Simulation summary

rev-vdW-DF2 run on reaction H2* → 2 H* on Si-terminated CoSi2(111) precovered with 10.8 H per nm², simulation cell of 1.12 nm² in the surface plane (remark: this method missed its lab check on clean surfaces' barriers; the clean surface's value is doubtful; it binds differently on the clean surface) finished: ETS(covered) − ETS(clean), both relative to the gas phase = 0.36 eV
r2SCAN on HSE06 geometries run on zircon (ZrSiO₄), La_Zr center, charge 0, spin 1/2, about C1 symmetry, nucleus: Si with 4 O at 1.61 to 1.66 Å, 2.86 Å from the atom with the most spin (remark: the defect's images may have set the spin's place) finished: local spin population from Voronoi analysis = -0.004 electrons
RPBE on r2SCAN geometries run on single interstitial La atom in a-Ru₇₂B₂₈, geometry-optimized from the largest cavities, site average (remark: not checked against measurements; a learned potential made the glass; some hops end in hardly any well; other atoms move most in some hops) finished: E_sol(TS) of the lowest-barrier hop, ref. bulk La = 3.23 eV
PBEsol ΔSCF on r2SCAN+rVV10 geometries run on clean Cu₂O(111) surface, C atom (bonded to H, 2 C and Hf; one of 5 alike) of intact adsorbed HfCp(NMe2)3, surface coverage 0.81 nm⁻² (remark: not checked against measurements; another termination may be more stable; the surface is metastable, as it has a lower form; partly dissociated, with a bond stretched by over 18%; less sure, as electrons probably drifted into a level that the hole pulls down) finished: C 1s XPS chemical shift vs. C bonded to H, 2 C and Hf in the free HfCp(NMe2)3 molecule = 0.26 eV
RPBE on r2SCAN+rVV10 geometries run on one Cd atom on free-standing monolayer 1H-WSe2 with two neighbouring empty Se columns (remark: not checked against measurements) finished: trans-sheet penetration energy barrier measured from the as-landed position = 0.46 eV, ΔE‡ for passage through the sheet from the most stable site = 0.54 eV
DD-PBE0 on r2SCAN geometries run on single Rh impurity atom in a bond-switched amorphous SiO₂ network at ordinary density, q = 0, average of the lowest-energy sites of the cells (remark: not checked against measurements; the glass is a bond-switching model) finished: E_sol vs. isolated Rh atom = -0.73 eV
ωB97M-V/SMD//B3LYP-D4 run on reaction of the H₂PO₄⁻ anion with Zr(OH)₃–OZr(OH)₃ (model compound for ZrO₂) that cleaves the Zr–O linkage in water, extra explicit H2O: 3, etchant: 1 mol/L, path: alternative to lowest found, mechanism: metal binds incoming group first (remark: this method missed its lab check; the metal has fewer neighbors than in many solids, so may react far more easily than its film; the metal may hold too few waters; ωB97M-V's barriers on metals are below measured ones; forms with a further bridge, which can be much lower, were left out) finished: activation free energy at 25 °C (largest rise from the reactants or any earlier minimum) = 49.8 kJ/mol
PBEsol ΔSCF on r2SCAN+rVV10 geometries run on amorphous Ta2O5 with 4.7 OH per nm², Cl atom (in Cl3Si; bonded to Si; one of 3 alike) of reacted SiCl4 (split into Cl3Si (on O) and Cl (with no bond to the surface)), coverage 0.79 per nm² (remark: its lab check passed, but had no case like this; one small patch, and a learned potential made the glass; the surface is metastable, as it has a lower form; other products may be lower) finished: EB(Cl 2p3/2) (adsorbate-free surface E_vac = 0, calibrated to one experimental line) = 204.24 eV